Simulation summary

Crystal; Symmetry; System; Method; Remark; Electron work function [eV]
(110)-oriented MgGa₂ surface; I4/mmm; t_film = 10.7 Å; GAM; -; 3.72
(101̄1)-oriented MgZr₂ surface; C2/m; t_film = 8.2 Å; r²SCAN; -; 3.80
(100)-oriented Nb₃N surface; Pnma; t_film = 5.5 Å; PBEsol; -; 3.76
(101)-oriented NbCu₂ surface; I4/mmm; t_film = 10.5 Å; PBEsol; -; 4.52
Ni2AuZn; I-4m2; (100) surface, 3.7 Å film; r²SCAN; -; 4.68
(110)-oriented AuSnBi surface; F4̄3m; t_film = 9.7 Å; r2SCAN+SOC; doubtful: the k-mesh, or the interpolation on it, may be too coarse; 4.24
(001)-oriented ThCrS₃ surface; Pnma; t_film = 5.8 Å; PBEsol; not the ground state; 4.57
(0001)-oriented Au₂Cu₃ surface; R3̄m; t_film = 10.7 Å; r2SCAN+rVV10; doubtful; 4.75
(001)-oriented TiNbSi₄ surface; C2/m; t_film = 7.2 Å; r²SCAN; -; 4.41
(100)-oriented NbVB surface; I4/mmm; t_film = 4.9 Å; PBEsol; -; 4.08
(112̄0)-oriented UPt₂Sn surface; P6₃/mmc; t_film = 10.3 Å; PBEsol; -; 3.93
(100)-oriented Mg₂Pd₅Al surface; Pbam; t_film = 13.5 Å; r2SCAN+SOC; -; 4.08
Nb2CoNi3; P63/mmc; (10-10) surface, 4.1 Å film; HSE06; doubtful; 3.93
(112̄0)-oriented FrCrSe₂ surface; R3̄m; t_film = 5.8 Å; PBEsol; -; 3.03
Sr₂Sn₂Bi; -; (110)-oriented slab, ca. 9 Å thick, in the ordered crystal's own setting; HSE06; -; 3.20
(100)-oriented CoGe₂ surface; C2/m; t_film = 10.8 Å; LDA; -; 4.53
(110)-oriented Pt₂Pd surface; I4/mmm; t_film = 5.9 Å; LDA; -; 5.83
(100)-oriented Ti₅AlPb₂ surface; I4/mcm; t_film = 10.6 Å; r²SCAN; -; 4.33
CaPd2GeSi; I4mm; (100) surface, 8.4 Å film; HSE06; -; 4.04
(110)-oriented In₂SnS surface; I4̄2d; t_film = 6.6 Å; PBEsol; -; 4.39
SrLaCu2Sb2; P-3m1; (11-20) surface, 8.8 Å film; HSE06; -; 3.17
(110)-oriented HfZr₄Ag surface; P4/mmm; t_film = 4.4 Å; HSE06; -; 3.88
(001)-oriented Ag₂ClF₂ surface; Fddd; t_film = 9.5 Å; optB88-vdW; -; 6.86
(001)-oriented Y₃Pt surface; Pnma; t_film = 6.4 Å; PBEsol; -; 3.37